Within PBEsol on r2SCAN geometries, Ca on Hf's site in HfN (space group Fm-3m) (rich limits set by the pure elements or spontaneous vacancies, ignoring other compounds) (remark: not checked against measurements) is found to have a dissolution energy of Ca from bulk Ca (Hf-rich) of 0.28 eV and a dissolution energy of Ca from bulk Ca (N-rich) of -1.61 eV.

Diffusion of interstitial O in Ta5N6 (space group No. 193) (highest TS for 3D diffusion, O coordination: 3 Ta + 4 N, off-lattice host N) was studied in DFT (r2SCAN) (remark: the real crystal is probably full of vacancies, unlike this ideal one), where its nearest O–Ta separation equals 1.90 Å, its nearest O–N separation equals 2.17 Å, its off-center displacement of O from the vacancy at the nearest ideal N site equals 1.39 Å and its site-to-site distance d for the O jump equals 2.09 Å.

Within rev-vdW-DF2, the reaction Zr(N(CH3)2)* → Zr(CH3NCH2)* + H* on Al-terminated D023-ZrAl3(110) (remark: the barrier may be too low, as DFT didn't follow the whole path) is found to have a C-H separation at the saddle point for the dissociating bond of 1.65 Å, a ν‡ (magnitude of the imaginary frequency, fixed slab) of 931 cm^-1, a q_ads(TS), net Bader charge of -0.17 e and a zero-point energy correction to the forward activation energy of -0.15 eV.

an H interstitial near where HfO2 meets the (0001) face of GaN (1.2 Å into the GaN from interface 1, the Ga face, (0001), of GaN against HfO2, bonded to 1 N at charge +1, bonded to 1 Ga + 1 Hf at charge -1, Fermi level at the VBM of GaN, against H2 molecules) was studied in hybrid DFT (HSE06) (remark: one site in one model; includes a wider rearrangement of the stack; the H stays a proton, with its electrons on the stack's own atoms; not checked against measurements), where its E^f (q = 0) equals 1.74 eV.

Within rev-vdW-DF2, the band of the symmetric Mo-O stretch of O bonded to C and two Mo (mixed with the Mo-C stretch of C bonded to Co, three Mo and O; one mode per cell) at the reacting site after the step CoCp(CO)2 → Co(C5H5)(CO)* + CO* on bare Mo(110) surface (simulation cell of 1.1 nm²) (remark: such values missed their lab check in r2SCAN+rVV10; the product may have lower forms) is found to have a harmonic vibrational frequency of 339 cm^-1.

Mg on Si's site next to interstitial O in 4H-SiC (space group P63mc) (4H polytype, charge -1, spin 1/2, on the quasi-cubic site of Si, about Cs symmetry, nucleus: Si with 4 C at 1.85 to 1.89 Å, 4.46 Å from the atom with the most spin, mean of 2 alike) was studied in hybrid DFT (HSE06) (remark: the isotropic part lacks core polarization), where its ²⁹Si Fermi contact term equals -11.0 MHz and its axial component b of the ²⁹Si hyperfine tensor (A∥ = a + 2b) equals -1.47 MHz.

Within HISS, Ge dangling bond with two Ge and one O back bonds near the Ge(001)/GeO2 interface (0.9 Å into the Ge from interface 1, total charge 0, reaction: Ge• + H2 → Ge-H + H) (remark: one path at one site in one model; not checked against measurements) is found to have a reaction energy from isolated reactants to isolated products of 1.45 eV.

Within PBE0-D3(BJ)//ωB97X-D3(BJ), Sn(OH)3Cl + H2O → Sn(OH)4 + HCl (gas-phase protonolysis) (remark: the same calculation in ωB97M-V missed its lab check on activation energies; the saddle lies below the separated products) is found to have an enthalpy of activation at 298 K (singlet pathway, from separated reactants) of 29.1 kJ mol⁻¹.

Within hybrid DFT (HSE06), O interstitial near SiO2 on polar-face 4H-SiC (0.3 Å into 4H-SiC from interface 1, Si face (0001) of 4H-SiC against SiO2, bonded to 1 C + 1 Si at charge 0 and to 4 Si at charge -2) (remark: one site in one model; its depth differs with its charge; this method missed its lab check) is found to have an A_iso(C-13) at the site of maximum spin density, q = -1 of 96.8 MHz.

a free-standing (110) film of 6 cation layers cut from tetragonal (P42/nmc) Hf0.5Zr0.5O2 (indexed on a 3.6 × 3.6 × 5.2 Å cell, Hf and Zr in alternate planes, with 1 × (O replaced by 2 F) on each face per 26 Å² cell) was studied in HSE06 on r2SCAN+rVV10 geometries (remark: not checked against measurements; the bare film is only metastable; it may have no barrier to the lower form; only metastable), where its ΔE_rxn per O exchanged for 2 F (clean-slab reference, HF consumed, H2O formed, negative if favored) equals -2.540 eV and its ionization potential change ΔI compared with the bare slab (bulk valence band top to vacuum level, both faces averaged) equals 0.47 eV.

Within harmonic transition-state theory on RPBE//rev-vdW-DF2, the reaction CoCp(CO)2* → Co(cyclo[CCHCHCHCH])(CO)2* + H* on Co/Si-terminated CoSi(100) precovered with 5.1 I per nm² (1.56 nm² cell) (remark: the barrier may be too high, as the path starts above the reactants' lowest state; may be too fast, as any rise to the separated fragments isn't counted) is found to have a log10(sr) at 300 °C, with sr the reactive sticking coefficient without blocking by the layer of -30.9.

One impact of a neutral 15 eV Ar atom on bare Ru(0001) surface (incidence: normal, impact parameters: 0.77 Å (first-layer Ru) and 1.30 Å (Ru, 2.0 Å deep), slab temperature: 0 K, depth origin: topmost host atom, positive downward) was studied in r2SCAN molecular dynamics (remark: one trajectory, not a mean), where its projectile KE after 64.8 fs equals 6.31 eV, its projectile KE after 76.3 fs equals 6.87 eV, its projectile KE after 87.5 fs equals 7.04 eV, its projectile KE after 109.7 fs equals 7.10 eV and its projectile KE after 120.8 fs equals 7.09 eV.